{"compound": "gaseous BH2(NiPr2)⁺", "system": "doublet, cation of: (diisopropylamino)borane", "method": "ωB97X-D3(BJ)", "B partial atomic charge (Hirshfeld) [e]": 0.26, "partial charge (Hirshfeld) per terminal H on the central B [e]": -0.01, "Hirshfeld charge of the NiPr₂ ligand [e]": 0.76, "spin population (Hirshfeld) of the boron atom": 0.06, "Hirshfeld spin population on each terminal H atom bonded to the central B": 0.04, "diisopropylamido-ligand Hirshfeld spin": 0.87}